Simulation summary

Hf₃TiCN₃ in Pm-3m by AM05 → near-Fermi-level density of states (DOS, window half-width ≈ 0.2 eV) 0.347 states/eV per atom
VNiIrPt in Pmmm by DFT (r2SCAN) → near-Fermi-level density of states (DOS, window half-width ≈ 0.2 eV) 0.761 states/eV per atom, ⟨vF⟩ 3.522 10⁵ m/s, DOS spin polarization near EF 15.83 %, largest atomic spin magnetic moment 0.865 μB
Hf₂S in P6₃/mmc, -0.75% biaxial strain in the (0001) plane by MACE-MPA-0 (machine-learned potential) → volume per atom 19.4 Å3/atom
CdSiF6 in R-3 by PET-MAD-S 1.6 (machine-learned potential) → lowest optical-branch frequency at the BZ center (negative for an imaginary mode) 118.0 cm^-1